F⁻ formation from gaseous GeF<sub>2</sub>(NH<sub>2</sub>)<sub>2</sub> by electron-induced ion-pair dissociation, leaving GeF(NH<sub>2</sub>)<sub>2</sub>⁺ was studied in ωB97M-V//ωB97X-D3(BJ) (remark: not checked against measurements), where its 0 K thermochemical limit for the reaction equals 9.29 eV.